Calculated properties

Q: What does r2SCAN+rVV10 give for a (1 2 0)-oriented surface of ZnIn4Al2SiP8 (space group P2, no. 3)?
A: The surface energy is 0.98 J/m².

Q: What does DFT-r2SCAN give for a (0 1 1)-oriented surface of CoRuSiP (space group Pmn2_1, no. 31) (NSP calculation)?
A: The surface energy is 2.08 J/m².

Task: estimate the DFT-r2SCAN result for a (1 1 0)-oriented surface of ordered BeSn0.5Si0.5N2 (space group Pc, no. 7) (remark: may be polar).
Answer: surface energy 1.87 J/m²

Q: What does r2SCAN+rVV10 give for a (1 0 0)-oriented surface of La6CuW2O13Cl5 (space group P-1, no. 2)?
A: The surface energy is 0.68 J/m².